Compound; Symmetry; measured; Functional; Formation enthalpy [eV atom⁻¹]
Rb2O; R-3m; Rb2O (antifluorite, Fm-3m): formation enthalpy = -330 kJ/mol, or -1.14 eV/atom (298 K); PBE; -0.92